{"compound": "ZrFe4P2", "space_group": "P4_2/mnm", "method": "r²SCAN", "maximum magnetic moment on an individual atom [Bohr magnetons]": 2.47, "J_s [T]": 1.22, "absolute spin polarisation at the Fermi level [%]": 45, "magnetic energy difference ΔE = E_other − E_FM (lowest-energy other order) [meV per magnetic atom]": 37}
{"compound": "YNb3O6", "space_group": "R-3", "method": "r²SCAN", "maximum magnetic moment on an individual atom [Bohr magnetons]": 0.11, "J_s [T]": 0.00, "magnetic energy difference ΔE = E_other − E_FM (lowest-energy other order) [meV per magnetic atom]": -11}
{"compound": "inverse spinel NiFe2O4", "space_group": "P4_122", "measured": "NiFe2O4 (Fd-3m): ordered moment 4.73 μB (for Fe, octahedral site, neutron diffraction); NiFe2O4 (spinel, Fd-3m): saturation magnetisation 0.341 T (300 K)", "method": "r2SCAN+U", "maximum magnetic moment on an individual atom [Bohr magnetons]": 3.94, "J_s [T]": 0.32, "magnetic energy difference ΔE = E_other − E_FM (lowest-energy other order) [meV per magnetic atom]": -208}
{"compound": "RbKLi2Mn4As4", "space_group": "Pmma", "method": "r²SCAN", "maximum magnetic moment on an individual atom [Bohr magnetons]": 4.06, "J_s [T]": 0.00, "magnetic energy difference ΔE = E_other − E_FM (lowest-energy other order) [meV per magnetic atom]": -388}
{"compound": "Ti2FeCo5", "space_group": "P4/mmm", "method": "r²SCAN", "maximum magnetic moment on an individual atom [Bohr magnetons]": 2.93, "J_s [T]": 1.01, "absolute spin polarisation at the Fermi level [%]": 24, "magnetic energy difference ΔE = E_other − E_FM (lowest-energy other order) [meV per magnetic atom]": 47}
{"compound": "Co8NiCu6", "space_group": "P-3m1", "method": "r²SCAN", "remark": "the magnetic order is undecided", "maximum magnetic moment on an individual atom [Bohr magnetons]": 1.98, "J_s [T]": 1.08, "absolute spin polarisation at the Fermi level [%]": 50, "magnetic energy difference ΔE = E_other − E_FM (lowest-energy other order) [meV per magnetic atom]": 0.0}
{"compound": "Co3Ru", "space_group": "P-6m2", "method": "r²SCAN", "maximum magnetic moment on an individual atom [Bohr magnetons]": 1.94, "J_s [T]": 0.00, "absolute spin polarisation at the Fermi level [%]": 0.00, "magnetic energy difference ΔE = E_other − E_FM (lowest-energy other order) [meV per magnetic atom]": -24}
{"compound": "TaNbAu2", "space_group": "P4mm", "method": "r²SCAN", "remark": "the magnetic order is undecided", "maximum magnetic moment on an individual atom [Bohr magnetons]": 0.47, "J_s [T]": 0.00, "absolute spin polarisation at the Fermi level [%]": 0.00, "magnetic energy difference ΔE = E_other − E_FM (lowest-energy other order) [meV per magnetic atom]": -3}
{"compound": "RuPt8", "space_group": "P-31m", "method": "r²SCAN", "maximum magnetic moment on an individual atom [Bohr magnetons]": 1.94, "J_s [T]": 0.41, "absolute spin polarisation at the Fermi level [%]": 3, "magnetic energy difference ΔE = E_other − E_FM (lowest-energy other order) [meV per magnetic atom]": 6}
{"compound": "LiBa8Cu3(AsO4)7(SO4)", "space_group": "P1", "method": "r2SCAN+U", "remark": "the magnetic order is undecided", "maximum magnetic moment on an individual atom [Bohr magnetons]": 0.71, "J_s [T]": 0.01, "magnetic energy difference ΔE = E_other − E_FM (lowest-energy other order) [meV per magnetic atom]": -6.4}
{"compound": "La2FeInO6", "space_group": "P2_1/c", "method": "HSE", "maximum magnetic moment on an individual atom [Bohr magnetons]": 4.04, "J_s [T]": 0.00, "magnetic energy difference ΔE = E_other − E_FM (lowest-energy other order) [meV per magnetic atom]": -11}
{"compound": "ScMn2Fe4InSn5", "space_group": "Amm2", "method": "r²SCAN", "remark": "the magnetic order is undecided", "maximum magnetic moment on an individual atom [Bohr magnetons]": 3.42, "J_s [T]": 0.00, "absolute spin polarisation at the Fermi level [%]": 0.00, "magnetic energy difference ΔE = E_other − E_FM (lowest-energy other order) [meV per magnetic atom]": -3.4}
{"compound": "Ca3YCu3O6Cl2", "space_group": "I4mm", "method": "r2SCAN+rVV10", "maximum magnetic moment on an individual atom [Bohr magnetons]": 0.29, "J_s [T]": 0.00, "absolute spin polarisation at the Fermi level [%]": 0.00, "magnetic energy difference ΔE = E_other − E_FM (lowest-energy other order) [meV per magnetic atom]": -16}
{"compound": "LiCoAl2", "space_group": "Fm-3m", "method": "r²SCAN", "maximum magnetic moment on an individual atom [Bohr magnetons]": 0.46, "J_s [T]": 0.00, "absolute spin polarisation at the Fermi level [%]": 0.00, "magnetic energy difference ΔE = E_other − E_FM (lowest-energy other order) [meV per magnetic atom]": -6}
{"compound": "Pb8Tc2O11", "space_group": "P4/nnc", "method": "r²SCAN", "maximum magnetic moment on an individual atom [Bohr magnetons]": 1.85, "J_s [T]": 0.00, "magnetic energy difference ΔE = E_other − E_FM (lowest-energy other order) [meV per magnetic atom]": -125}
{"compound": "RhIr2O6", "space_group": "P4_2/mnm", "method": "r²SCAN", "remark": "the magnetic order is undecided", "maximum magnetic moment on an individual atom [Bohr magnetons]": 0.16, "J_s [T]": 0.00, "absolute spin polarisation at the Fermi level [%]": 0.00, "magnetic energy difference ΔE = E_other − E_FM (lowest-energy other order) [meV per magnetic atom]": -2}